{"formula": "CrZn2S4", "sg": "No. 39", "xc": "r2SCAN+rVV10", "net magnetization [μB per atom]": 0.29}
{"formula": "ZnMnIn2F6", "sg": "No. 225", "xc": "DFT (r2SCAN)", "net magnetization [μB per atom]": 0.50}